| crystal | space group | theory | result |
|---|---|---|---|
| trigonal HfInBiSe | P3̄m1 | r²SCAN+rVV10 | D_calc 8.72 g cm⁻³; energy above the lowest-energy combination of other phases 254 meV/atom; atomization energy per atom 4.10 eV per atom; DOS(E_F) 0.61 per eV per atom |
| orthorhombic CaZn₂O₃ | Cmc2₁ | r²SCAN | formation energy per atom -2.12 eV per atom |
| tetragonal WFe₂P | I4̄2m | r²SCAN | highest magnetic moment on any atom 2.66 μ_B; μ_0M_s 1.12 T; absolute value of the spin polarization at E_F 25 %; E(lowest non-FM order) − E(FM) 35.7 meV per magnetic atom |
| Ga3Br5 | C2/m | r²SCAN+rVV10 | total magnetic moment per atom 0.00 Bohr magnetons per atom |
| La2YRhO6 | P21/c | r²SCAN | theoretical band gap E_g 2.10 eV |
| orthorhombic ordered Cs₀.₂₅K₀.₅Li₀.₂₅Ge₀.₅Si₀.₅ | Pnma | r²SCAN | formation energy per atom -0.26 eV per atom |
| orthorhombic Ga₂HfO₅ | Pbam | r²SCAN | D_calc 7.97 g cm⁻³; energy above the lowest-energy combination of other phases 139 meV/atom; atomization energy per atom 5.87 eV per atom |
| rhombohedral CaZnHf₂N₄ | R3m | r²SCAN | formation energy per atom -1.47 eV per atom |